Simulation summary

| crystal | symmetry | system | theory | remark | result | expt. |
|---|---|---|---|---|---|---|
| Hf4C3N | Pm-3m | - | WC | doubtful: it includes the strain energy of another functional's geometry | HfN–HfC mixing energy (Fm3̄m endmembers as reference) -55.35 meV/atom | - |
| Rb4VS4 | P-43m | - | GGA-PBEsol | doubtful | average DOS within approximately ±0.4 eV of the Fermi level 0.340 states/eV per atom; spin polarization near the Fermi level 98.39 % | - |
| ordered Si₀.₅Ge₂.₅N₄ | Pm, No. 6 | neutral germanium vacancy (site 3 of 5), calculated in a cell of 28 atoms | GGA-PBEsol | - | mean radial displacement of the defect's first coordination shell (positive outward) -0.030 Å; largest displacement of a host atom 0.289 Å | - |
| YNbPd | - | (110)-oriented film, approx. thickness 9 Å, Ni instead of the outermost Pd | GGA-PBEsol | - | vacuum work function 3.25 eV | - |
| SnSi₅C₆ | P3m1, No. 156 | antimony substitutional on silicon (site 2 of 5), 1/20 substitution | HSE03 | doubtful: the moment doesn't fit the electron count, so bands are partly filled on this k-mesh | theoretical widest DOS gap near the Fermi level E_F 1.440 eV; theoretical energy gap between occupied and unoccupied states 0.000 eV; total magnetic moment per cell 0.500 Bohr magnetons; largest on-site spin moment 0.007 Bohr magnetons | - |
| TaWMo₂Se₈ | Pmm2, No. 25 | neutral molybdenum vacancy (site 1 of 2), 24-atom simulation cell, with respect to the elemental phases | optB88-vdW | doubtful: it includes the strain energy of another functional's geometry | formation energy 3.49 eV | - |
| ZrSnGeSiO₈ | Pm, No. 6 | - | WC | doubtful: it includes the strain energy of another functional's geometry | ΔH_f -2.30 eV per atom | - |
| Al3NPAs | P3m1 | - | PET-OMat-S (machine-learned potential) | - | cell volume per atom 17.9 Å³/atom | - |
| titanium aluminide (112̄0) surface | P6̄m2, No. 187 | 10.0 Å thin film | r²SCAN | - | average DOS within approximately ±0.2 eV of the Fermi level 0.693 states/eV per atom | - |
| Ag2IBr | P4/nmm | (100) surface, 6.4 Å film | PBE+D3(BJ) | doubtful: it includes the strain energy of another functional's geometry | surface energy σ 0.40 J/m^2 | - |
| CsKHCl | P4mm, No. 99 | neutral cesium vacancy, calculated in a cell of 32 atoms | r²SCAN | - | total magnetic moment per cell 0.999 Bohr magnetons; largest on-site spin moment 0.068 Bohr magnetons | - |
| ZrSnH₃ | Cmcm, No. 63 | - | GGA-PBEsol | - | average DOS within approximately ±0.4 eV of the Fermi level 0.198 states/eV per atom | - |
| SrBiO2I | Cmcm | (100) surface, 11.7 Å film | r2SCAN+D3(BJ) | - | valence band maximum below the vacuum level 6.24 eV | - |
| HfZr2CN2 | P-3m1 | - | GGA-PBEsol | - | cell volume per atom 12.0 Å³/atom | - |
| samarium (0001) surface | R3̄m, No. 166 | 6.1 Å thin film | WC | doubtful: it includes the strain energy of another functional's geometry | surface energy σ 0.64 J/m^2 | - |
| NbWS3Se | Pmm2 | - | vdW-DF-cx | - | ΔH_f -1.07 eV per atom | - |
| GaBNP (112̄0) surface | R3m, No. 160 | 8.0 Å thin film | PET-OMAD-S+D3(BJ) (machine-learned potential) | - | surface energy σ 1.86 J/m^2 | - |
| MoRu (112̄0) surface | P6̄m2, No. 187 | 4.1 Å thin film | revPBE | - | average DOS within approximately ±0.2 eV of the Fermi level 1.305 states/eV per atom | - |
| Al5P3As2 | Imm2 | - | PBE+D3(BJ) | doubtful | CBM effective mass 0.34 m_e | - |
| ordered Ta₀.₂₅Nb₀.₇₅C | Pm3̄m, No. 221 | neutral niobium antisite on the tantalum site, 32-atom simulation cell, with respect to the elemental phases | PW91 | doubtful: it includes the strain energy of another functional's geometry | formation energy 0.06 eV | - |
| HfGeTe₄ (110) surface | Cmc2₁, No. 36 | 11.5 Å thin film | PET-MAD-S 1.6 (machine-learned potential) | - | surface energy σ 0.63 J/m^2 | - |
| BaSrZrSnO₆ | I4/mmm, No. 139 | - | r²SCAN | doubtful: the cell and its end members may not have kept one structure | Ba₂ZrSnO₆–Sr₂ZrSnO₆ mixing energy (P4/mmm endmembers as reference) 2.712 meV/atom | - |
| TiWTa4Al18 | Cmmm | - | rev-vdW-DF2 | - | average DOS within approximately ±0.4 eV of the Fermi level 0.221 states/eV per atom | - |
| Li₄ZrTiO₆ | C2, No. 5 | - | GGA-PBEsol | doubtful | m_h* (harmonic average over directions) 1.248 m_e | - |
| Ta₃Hf₂C₅ | I4/mmm, No. 139 | - | r²SCAN | - | unit-cell parameter a 3.205 Å; lattice parameter c 22.62 Å | - |
| CuGaSe2 | P-4m2 | - | LDA | - | B_0 76 GPa | CuGaSe2 (chalcopyrite, I-42d): bulk modulus 71 GPa |
| ordered Cd₀.₅Mg₀.₅Te (112̄0) surface | P3m1, No. 156 | 11.4 Å thin film | r²SCAN | - | valence band maximum below the vacuum level 5.85 eV | - |
| hexagonal close-packed technetium (101̄0) surface | - | 7.1 Å thin film | GGA-PBE | doubtful: it includes the strain energy of another functional's geometry | surface energy σ 2.54 J/m^2 | - |
| La₂Pt₃AuSn₄ | Amm2, No. 38 | - | GGA-PBE | doubtful: it includes the strain energy of another functional's geometry | ΔH_f -0.76 eV per atom | - |
| NbWCN | Pmm2, No. 25 | - | r2SCAN+SOC | - | average DOS within approximately ±0.4 eV of the Fermi level 0.108 states/eV per atom | - |
| GeSiN2O | Cm | neutral Ge vacancy, under -1.5% of biaxial strain in the (001) plane (on the ordered crystal's own axes), 35-atom cell, from the pure elements | GGA-PBE | - | formation energy 9.33 eV | - |
| NbMo₃Se₈ | Pmm2, No. 25 | - | r2SCAN+D3(BJ) | doubtful | average DOS within approximately ±0.4 eV of the Fermi level 0.256 states/eV per atom | - |